* Cr1 Mo2 S4 Se2 (space group R3m, #160): r2SCAN+rVV10 (remark: may be too low, without LO-TO splitting) highest phonon frequency 467 cm-1
* Cu2MoS4 (copper(I) tetrathiomolybdate) (space group P-42m, #111): r2SCAN+rVV10 highest phonon frequency 471 cm-1, highest longitudinal phonon frequency at gamma 471 cm-1, mean phonon frequency 232 cm-1, Debye temperature of the mean phonon frequency 444 K, widest phonon gap 136 cm-1, zero point energy 43.1 meV/atom
* La2NiTiO6 (space group P21/c): r2SCAN+U highest phonon frequency 710 cm-1, mean phonon frequency 317 cm-1, Debye temperature of the mean phonon frequency 608 K, widest phonon gap 75 cm-1, zero point energy 58.9 meV/atom, isochoric specific heat at 298 K 0.418 J/(g K)
* Cu1 O8 Tm1 W2 (space group P2/c, #13): r2SCAN highest phonon frequency 886 cm-1, highest longitudinal phonon frequency at gamma 886 cm-1, mean phonon frequency 361 cm-1, Debye temperature of the mean phonon frequency 692 K, widest phonon gap 9 cm-1, zero point energy 67.1 meV/atom
* SrSnB2S6 (space group R-3): r2SCAN highest phonon frequency 873 cm-1, highest longitudinal phonon frequency at gamma 873 cm-1, mean phonon frequency 294 cm-1, Debye temperature of the mean phonon frequency 565 K, widest phonon gap 351 cm-1, zero point energy 54.7 meV/atom
* F1 Fe1 O3 Se1 (space group P21/c, #14): r2SCAN+U highest phonon frequency 864 cm-1, highest longitudinal phonon frequency at gamma 854 cm-1, mean phonon frequency 354 cm-1, Debye temperature of the mean phonon frequency 678 K, widest phonon gap 29 cm-1, zero point energy 65.8 meV/atom
* B1 Cs1 O8 P2 Zn1 (space group P-1, #2): r2SCAN highest phonon frequency 1233 cm-1, highest longitudinal phonon frequency at gamma 1231 cm-1, mean phonon frequency 517 cm-1, Debye temperature of the mean phonon frequency 992 K, widest phonon gap 137 cm-1, zero point energy 96.2 meV/atom
* C3H3N3O2 (space group P21/c, #14): r2SCAN+rVV10 highest phonon frequency 3280 cm-1, highest longitudinal phonon frequency at gamma 3280 cm-1, mean phonon frequency 1002 cm-1, Debye temperature of the mean phonon frequency 1923 K, widest phonon gap 1295 cm-1, zero point energy 186.4 meV/atom
* Cs2 F7 Mn2 Rb1 (space group I4/mmm, #139): r2SCAN+U highest phonon frequency 464 cm-1, highest longitudinal phonon frequency at gamma 452 cm-1, mean phonon frequency 181 cm-1, Debye temperature of the mean phonon frequency 348 K, widest phonon gap 0 cm-1, zero point energy 33.7 meV/atom
* PbHo2S4 (space group Pnma): r2SCAN highest phonon frequency 340 cm-1, highest longitudinal phonon frequency at gamma 340 cm-1, mean phonon frequency 163 cm-1, Debye temperature of the mean phonon frequency 312 K, widest phonon gap 0 cm-1, zero point energy 30.2 meV/atom
* BaLa2(Te3O8)(TeO3)2 (space group C2/c): r2SCAN highest phonon frequency 815 cm-1, highest longitudinal phonon frequency at gamma 815 cm-1, mean phonon frequency 307 cm-1, Debye temperature of the mean phonon frequency 590 K, widest phonon gap 140 cm-1, zero point energy 57.2 meV/atom
* Cs3 H5 Mg1 (space group I4/mcm, #140): r2SCAN highest phonon frequency 1340 cm-1, mean phonon frequency 425 cm-1, Debye temperature of the mean phonon frequency 815 K, widest phonon gap 464 cm-1, zero point energy 79.0 meV/atom, isochoric specific heat at 298 K 0.369 J/(g K)